Computed values

| Crystal | Space group | System | Functional | Remark | Result |
|---|---|---|---|---|---|
| ZrCl4 on clean NiAl(110) | - | non-dissociative adsorption, θ = 1.08 nm⁻² | vdW-DF2 | - | shortest Zr-Ni bond length between adsorbate and surface 2.56 Å |
| amorphous In-Ga-Zn-O (In:Ga:Zn = 5:1:3) | - | O atom (bonded to 2 In and 2 Zn; 3.13 Å from the defect) at interstitial H (charge -1; as H on metal; nearest metals Zn at 1.7 Å, Zn at 1.8 Å, Zn at 1.9 Å, In at 3.3 Å and In at 3.3 Å) | HSE06 on r2SCAN geometries | such values missed their lab check; a learned potential made the glass; usually not the lowest form at this charge | nuclear quadrupole coupling constant C_Q of ¹⁷O -2.28 MHz |
| 4H-SiC | - | complex formed by an arsenic substitutional on silicon and interstitial nitrogen (As_Si–N_i), 4H polytype, charge +1, spin 1/2, on the quasi-cubic site of Si, about C1 symmetry, nucleus: C with 4 Si at 1.86 to 1.89 Å, 2.81 Å from the atom with the most spin | PBEsol on HSE06 geometries | - | isotropic ¹³C hyperfine coupling constant 16.3 MHz; ¹³C anisotropic hyperfine parameter b (A∥ = a + 2b) 3.48 MHz; atomic spin population (Voronoi partitioning) 0.032 electrons |
| Si (Fd-3m) with As on 0.781% of the Si sites (3.9×10²⁰ cm⁻³) | - | periodic array of neutral dopants, at the undoped r2SCAN lattice, no spin-orbit coupling | r2SCAN | not checked against measurements | dopant scattering strength for electrons 0.04 eV from the band edge at scattering vector 0.58 Å⁻¹, as rms matrix element times cell volume 30 eV Å³ |
| the gas-phase reaction Te(SMe)2 → Te(SMe) + SMe | - | - | a collision-limit estimate on ωB97M-V//PBE0-D3(BJ) | not checked against measurements | log10(k∞,max/s⁻¹) at 200 °C -3.9; log10(k∞,max/s⁻¹) at 300 °C 0.1; log10(k∞,max/s⁻¹) at 400 °C 2.8 |
| 2H-MoS2 | #194 | complex formed by a carbon substitutional on sulfur and a titanium substitutional on molybdenum (C_S–Ti_Mo), 2H polytype, at the measured lattice, charge -1, Cs symmetry, atom: the defect's C, with 2 Mo, 1 Ti and 1 S as neighbours | r2SCAN | - | on-site force constant along the stiffest axis (all other atoms fixed) 16.6 eV/Å²; middle eigenvalue of the on-site force-constant matrix with all other atoms held fixed 15.7 eV/Å²; smallest eigenvalue of the on-site force-constant matrix with all other atoms held fixed 7.99 eV/Å² |
| H-covered Si(001)-2×1 | - | band of the antisymmetric B-H stretch of BH2 bonded to Ge and Si (one mode per cell) at the reacting site after the step BH3(g) + H* → BH2* + H2(g) (at a surface Ge atom next to Si), 2.4 nm² cell | rev-vdW-DF2 | not checked against measurements; the product may have lower forms | IR intensity per cell from the dynamic dipole normal to the surface 6.0 km/mol |
| zinc-blende GaP | F-43m | Cu on Ga's site, in its lowest form at each charge | r2SCAN | not checked against measurements | minimum principal component of the elastic dipole tensor for q = 0 (positive = expansive) -5.5 eV; middle principal value of the elastic dipole tensor Pij at q = 0 (positive = expands the crystal) -4.7 eV; maximum eigenvalue of the elastic dipole tensor Pij for q = 0 (positive = expansive) 1.1 eV |
| bare Ru(0001) | - | reaction [C5H6O2]H* + Hf(NMe2)4 → [C5H6O2]Hf(NMe2)3* + HNMe2 (Hf(NMe2)4 = tetrakis(dimethylamido)hafnium) at a full inhibitor layer of acetylacetone (enol) (bound by Hacac → C5H7O2* + ½ H2; 2.5 per nm²), less one molecule per cell,, 1.57 nm² cell, gas at 10 Pa | transition-state theory on optB88-vdW//r2SCAN+rVV10 | not checked against measurements; a higher saddle may lie on the way; an unconfirmed saddle; the separated products may be too high; with estimated vibrations | lg(r_net / s⁻¹) per site, competing pathways excluded, T = 150 °C 4.1; lg(r_net / s⁻¹) per site, competing pathways excluded, T = 250 °C 2.7; lg(r_net / s⁻¹) per site, competing pathways excluded, T = 350 °C 1.2 |
| Rh | Fm-3m | under a constant hydrostatic tension of 2 GPa, in tension along [100], other stresses relaxed, stress and strain counted from the hydrostatic state | r2SCAN | run without spin, though a magnetic state lies lower at the highest stress; past the first instability in r2SCAN | separation of the neighboring rhodium atoms pulled apart most under tensile loading to 12.5% strain 2.830 Å; separation of the neighboring rhodium atoms pulled apart most under tensile loading to 15% strain 2.859 Å; separation of the neighboring rhodium atoms pulled apart most under tensile loading to 17.5% strain 2.888 Å; separation of the neighboring rhodium atoms pulled apart most under tensile loading to 20% strain 2.919 Å; separation of the neighboring rhodium atoms pulled apart most under tensile loading to 22.5% strain 2.952 Å; separation of the neighboring rhodium atoms pulled apart most under tensile loading to 25% strain 2.985 Å |
| bare MgO(100) | - | etch step NF3(g) → F (on 1 Mg) + NF2 (on 3 Mg and 1 O) (NF3 breaking its N-F bond), 1.41 nm² cell | rev-vdW-DF2//r2SCAN+rVV10 | not checked against measurements | pre-reaction adsorption energy (negative = favorable) -0.23 eV; reaction energy ΔEr (product relative to isolated reactants) -0.73 eV |
| clean Si0.5Ge0.5(001)-2×1, strained to the lattice of Si (−2.0%) | - | reaction Si2H6(g) → Si2H5* + H* (dissociative adsorption) at the two atoms of one dimer (bare Si and bare Si), 2.36 nm² cell | r2SCAN+rVV10 | not checked against measurements; one random arrangement of the alloy | adsorption energy prior to reaction, negative for binding -0.60 eV; ΔE_rxn from the separated reactants to the product -2.55 eV |
| gaseous BeMe | - | name: methylberyllium | ωB97M-V//ωB97X-D3(BJ) | - | Be 2s component of the MO hosting the attached electron after geometry relaxation of the anion 64 %; C 2s component of the MO hosting the attached electron after geometry relaxation of the anion 6 %; C 2p component of the MO hosting the attached electron after geometry relaxation of the anion 6 %; contribution from outside the free atoms' occupied shells to the extra electron's orbital in the optimised anion 24 %; excess-electron orbital RMS radius (optimised anion) 2.4 Å |
| Ge(100)-(2×1), with one H on each dimer atom | - | ordered monolayer of the alkyne C10H18 (Ge-H* + R-C≡CH → Ge-CH=CHR*, R = octyl), 3.13 molecules per nm², 1 per cell | r2SCAN+rVV10 on rev-vdW-DF2 geometries | this kind of calculation missed its lab check; such changes were mostly too negative | ΔWF upon coating (vacuum-level offset, band bending not included) -0.78 eV |
| InF3(01-12) | - | ligand transfer F* + BCl3 → Cl* + BFCl2, which hands Cl to a top In atom (originally bonded to 6 F; already with 1 Cl in place of as many F), A = 1.17 nm² per surface cell | r2SCAN+rVV10 | - | length of the newly formed Cl-In bond in the product 2.46 Å |
| amorphous-phase HfO2, θ(F) = 6.7 nm⁻² | - | reaction Hf* + 4 F* + 2 CH3OH(g) → Hf vacancy + HfF2(OCH3)2(g) + 2 HF(g) at a top Hf atom (originally bonded to 5 F and 1 O), A = 1.19 nm² per surface cell | rev-vdW-DF2//r2SCAN+rVV10 | r2SCAN+rVV10 missed its lab check on which materials etch; one patch of a glass that a learned potential made; the surface is metastable, as it has a lower form | energy of the overall reaction per atom removed 4.16 eV |
| amorphous In-Ga-Zn-O (In:Ga:Zn = 2:1:1) | - | O atom (bonded to 1 Ga and 3 Zn; 3.37 Å from the defect) at an O vacancy holding two H (charge +2; as one H on metal and a hydroxyl; the missing O was bonded to 1 In, 1 Ga and 2 Zn; nearest metals In at 1.8 Å, Zn at 2.0 Å, Zn at 2.2 Å, Ga at 2.4 Å and Zn at 3.6 Å) | LAK on r2SCAN geometries | such values missed their lab check; a learned potential made the glass | nuclear quadrupole coupling constant C_Q of ¹⁷O -2.26 MHz |
| gas-phase reaction AsH2(NHMe) → AsH + MeNH2 | - | - | r2SCAN-D4//PBE0-D3(BJ) | not checked against measurements; the products need a change of spin | ΔH‡_298K for a single step 175.5 kJ/mol |
| reaction [Co(C2HO4)(H2O)5]⁺ ⇌ [Co(C2O4)(H2O)4] + H2O + H⁺ in aqueous solution | - | ligand, in any protonation state: oxalate | ωB97M-V/SMD//B3LYP-D4 with no outer waters and a literature proton hydration energy | this method missed its lab check; the method's mean absolute error on like measurements is 4.1 log units | pK_a at 25 °C -4.1; standard molar Gibbs energy of reaction at 25 °C -23.2 kJ/mol |
| F in place of one Ti atom 1.0 Å below the Si-terminated C49-TiSi2(021) surface | - | axes a < c < b, F relaxes off the site | BEEF-vdW on rescaled rev-vdW-DF2 geometries | the same calculation in rev-vdW-DF2 missed its lab check on pure metals; the real surface would probably be partly covered by its own adatoms; metastable, as the impurity lies over 1 eV lower away from the site | substitution energy ΔE_sub (F source: HF gas minus 0.5 H2, Ti sink: solid Ti) 2.77 eV; impurity segregation energy, E(this site) − E(same site type 4.5 Å deep) -1.51 eV |
| the gas-phase reaction Zn(C2H5)I → ZnHI + C2H4 | - | - | RPBE//PBE0-D3(BJ) | the same calculation in ωB97M-V missed its lab check on main-group barriers | activation enthalpy ΔH‡ at 298 K, one step 203.7 kJ/mol |
| acid dissociation [Fe(C2H3N3)(H2O)5]²⁺ ⇌ [Fe(C2H2N3)(H2O)5]⁺ + H⁺ in water | - | ligand, in any protonation state: 1,2,4-triazole | PBE0-D3(BJ)/SMD//B3LYP-D4 with no outer waters and a literature proton hydration energy | the same calculation in ωB97M-V/SMD missed its lab check; the method's mean absolute error on like measurements is 4.1 log units | pK_a at 25 °C 8.9 |
| amorphous In-Zn oxide (In:Zn = 1:3) | - | Zn atom (bonded to 5 O; 3.78 Å from the defect) at interstitial H (charge -1; as a hydroxyl; nearest metals Zn at 2.2 Å, Zn at 2.3 Å, Zn at 2.4 Å, Zn at 2.6 Å and In at 2.8 Å) | HSE06 on r2SCAN geometries | such values missed their lab check; a learned potential made the glass; it may ionize in a larger cell; metals trap two of the electrons, and in HSE06 such forms are almost never as stable as charge +1 | C_Q(⁶⁷Zn) 25.2 MHz |
| orthorhombic Pca2₁ ZrO2 | - | unstrained | r2SCAN+rVV10 | - | direction-averaged clamped-strain static permittivity 25.0; static dielectric constant for E ∥ a (long axis), clamped cell 21.4; static dielectric constant along b at fixed strain 26.9; εc at fixed strain (static, polar axis) 26.7 |